DFT results

| Compound | System | Method | Remark | ΔE_mix vs. isostructural 2D Sb₂Se₃ and 2D Bi₂Se₃ [meV per atom] |
|---|---|---|---|---|
| Bi4Sb2Se9 | sheet | HSE06 | doubtful: it includes the strain energy of another functional's geometry | -4.379 |